DFT results

Formula & Space group & Case & Functional & Remark & Result & expt. \\
\hline
Lu2Si2O7 & C2/m & (110) surface, 5.3 Å film & r²SCAN & - & VBM depth below vacuum 6.76 eV & - \\
2H-SnS2 & P-3m1 & - & LDA & - & calculated electronic band gap 1.04 eV & band gap = 2.28 eV (single crystal, p-type, halogen-free vapor transport, 5% excess sulfur) \\
Ru (0 0 1) surface & Fm$\bar{3}$m, No. 225 & 9.4 Å film & LDA & - & surface energy 3.65 J m⁻² & - \\
Li$_2$NaAgS$_2$ & P$\bar{4}$m2, No. 115 & zinc substituting for lithium (Zn$_{Li}$) (site 2 of 2), 1 in 8 & PBE & doubtful & total spin magnetic moment of the cell 0.074 μ_B; largest on-site spin moment 0.016 μ_B & - \\